First-principles data

When CsInS2 (space group C2/c) (keeping the CsGaS2 lattice) is calculated with DFT-r2SCAN, the static dielectric constant is 7. When Ti2NbAl5 (space group I4/mmm) is calculated with SCAN+rVV10, the density of states within about 0.2 eV of the Fermi level is 0.554 states/eV per atom. When RbAgNa2SeS (space group Imm2) is calculated with DFT-HSE06, the volume is 27 Å³/atom. We ran OFR2 on ZrCuGe (space group P4/nmm) (remark: doubtful: it includes the strain energy of another functional's geometry) and found that its formation energy is -0.6 eV/atom. We ran TASK on La2InGaO6 (space group R-3) and found that its electron effective mass is 0.57 m_e. We ran HISS on Cd7S5Se2 (space group R3m) and found that its computed smallest direct gap is 2.014 eV. When Sr2Ag2PAs (space group P-6m2) (1 GPa) is calculated with r²SCAN0, the computed smallest direct gap is 1.639 eV. We ran HSEsol on CoNi3Pd2 (space group P3m1) and found that its magnetic moment is 0.8 μB/atom. When Mg2HfTiO6 (space group R3) (uniaxially strained by +1.5% along [0001], zero transverse strain) is calculated with DFT-PBEsol, the energy relative to the unstrained cell is 2.033 meV/atom and the uniaxial stress, positive in tension is 4.017 GPa. When Ti3CuAl2 (space group P4/mmm) is calculated with HSE12, the volume is 15 Å³/atom. We ran DFT-r2SCAN on In5AlAs6 (space group P3m1) (-2.25% uniaxial strain along [1-100], other dimensions held) (remark: without LO-TO splitting) and found that its highest zone-center phonon is 362 cm-1. We ran DFT-HSE06 on TiAgIn (space group F-43m) and found that its computed band gap is 0.2 eV. We ran DFT (LDA) on La2AsTe (space group R-3m) (+1% biaxial strain in the (11-20) plane, other dimensions held) and found that its density of states within about 0.2 eV of the Fermi level is 0.393 states/eV per atom, its mean Fermi velocity is 6.183 10⁵ m/s, its energy relative to the unstrained cell is 3.098 meV/atom and its mean in-plane stress, positive in tension is 1.595 GPa. When NaInP2Se3S3 (space group P1) is calculated with DFT (LDA), the computed smallest direct gap is 1.696 eV. We ran DFT-PBEsol on Ca2HfSnO6 (space group C2/m) and found that its computed smallest direct gap is 4.043 eV. We ran PET-OMat-S (machine-learned potential) on ordered SnSe0.5S0.5 (space group I41/amd) and found that its formation energy is -0.4 eV/atom.